When CaMgC3 (space group Pmn21) is calculated with HSE06 (remark: doubtful: it includes the strain energy of another functional's geometry), the energy of mixing from Mg2C3 and Ca2C3 in the Pnnm structure is 30.01 meV/atom.